DFT results

crystal	symmetry	case	method	remark	formation energy [eV]
triclinic HfZrTiPdNi<sub>3</sub>As<sub>4</sub>	P1, #1	neutral As<sub>i</sub>, 33-atom simulation cell, with respect to the elemental phases	DFT (PBEsol)	-	1.59
rhombohedral V<sub>2</sub>CGe	R3m, #160	neutral Vac<sub>V</sub> (site 1 of 2), 28-atom simulation cell, with respect to the elemental phases	WC	doubtful: it includes the strain energy of another functional's geometry	2.97